DFT results

We ran r2SCAN on HSE06 geometries on C on Si's site next to Hf on Si's site in beta-Si3N4 [P63/m] (charge -1, spin 1/2, about Cs symmetry, nucleus: Si with 4 N at 1.73 to 1.74 Å, 2.65 Å from the atom with the most spin, mean of 2 alike) and found that its Voronoi spin population of the atom is 0.014 electrons.